crystal	symmetry	system	functional	mean separation of the defect's aluminum atom from 4 neighbouring oxygen atoms [Å]
cubic Y2O3	Ia-3	Al on Y's site, charge +2, C2 symmetry	PBEsol at r2SCAN's lattice	1.859